Crystal & Space group & Functional & Result \\
\hline
Y8P3NSe4 & R-3m & r²SCAN & nearest-neighbour bond length d(Y–N) 2.58 Å; nearest-neighbour bond length d(Y–P) 2.74 Å; nearest-neighbour bond length d(Y–Se) 2.90 Å \\
Ta₆Cu₈Be₁₅ & Fm-3m, No. 225 & r²SCAN & Be–Be nearest-neighbor distance 2.20 Å; nearest-neighbour bond length d(Cu–Be) 2.29 Å; nearest-neighbour bond length d(Ta–Be) 2.64 Å \\